Computed values

formula	system	method	remark	co-adsorption energy of both molecules before reaction (negative if bound) [eV]	reaction energy (from the separated reactants to the separated products) [eV]	reaction energy (from the separated reactants to the separated products, at the best site found) [eV]	reaction energy (from the separated reactants to the adsorbed products, before desorption) [eV]
α-cristobalite SiO₂(101) slab terminated by 4.9 single Si–OH groups per nm² of surface	etch step (*O)3SiF + HCl(g) + H2O(g) → (*O)2SiClF + *OH + H2O(g) (HCl breaking the Si-O back bond, with H2O as the proton's relay), 1.63 nm² cell	RPBE//r2SCAN+rVV10	not checked against measurements	-0.38	1.19	0.49	1.01